DFT results

formula  symmetry  system  theory  cubic anharmonic force as a percentage of the harmonic force at classical thermal displacements  100 × τ_4ph⁻¹/τ_total⁻¹ for heat-carrying modes  percentage of lattice thermal conductivity from wave-like tunnelling
orthorhombic Ba3AlS4Cl  Pnma, no. 62  300 K  r2SCAN+rVV10  19  9  22
monoclinic MgMnGe2O6  C2/c, no. 15  600 K  r2SCAN+U  22  9  17
monoclinic IrSe2F  C2/m, no. 12  300 K  DFT-r2SCAN  15  4  0.00
tetragonal silver bismuth tungstate  I-4, no. 82  300 K  DFT-r2SCAN  15  16  45